Computed values

calcium silver antimonide CaAgSb [Pnma, no. 62] | DFT-r2SCAN | density: 5.98 g/cm³ | energy above competing phases: 7 meV/atom | cohesive energy: 3.30 eV/atom
cadmium zirconium bromide CdZrBr6 [P-31c, no. 163] | r²SCAN+rVV10 | density: 4.58 g/cm³ | energy above competing phases: 6 meV/atom | cohesive energy: 3.40 eV/atom
molybdenum mononitride (MoN) [P63/mmc, no. 194] | DFT-PBEsol | density: 9.31 g/cm³ | energy above competing phases: 21 meV/atom | states at Fermi level: 0.37 per eV per atom; vs measured: MoN (hexagonal): density = 9.18 g/cm³ (theoretical density)
Sb2AsSe2 [C2/m] | DFT-r2SCAN | density: 5.71 g/cm³ | energy above competing phases: 0 meV/atom | cohesive energy: 2.79 eV/atom
magnesium mercury cadmium sulfide Mg2HgCdS4 [I-42m, no. 121] | DFT-r2SCAN | density: 4.22 g/cm³ | energy above competing phases: 27 meV/atom | cohesive energy: 3.17 eV/atom
Cs8K8Pb15OsCl48 [P1, no. 1] | DFT-r2SCAN | density: 3.98 g/cm³ | energy above competing phases: 46 meV/atom | cohesive energy: 3.26 eV/atom
magnesium titanium nitride Mg4TiN4 [P-1, no. 2] | DFT-r2SCAN | density: 3.13 g/cm³ | energy above competing phases: 34 meV/atom | cohesive energy: 4.58 eV/atom
zeta′-Au5Sn | r²SCAN+rVV10 | density: 16.91 g/cm³ | energy above competing phases: 27 meV/atom | cohesive energy: 3.77 eV/atom | states at Fermi level: 0.28 per eV per atom; vs measured: density = 16300 kg/m³, or 16.3 g/cm³ (ζ')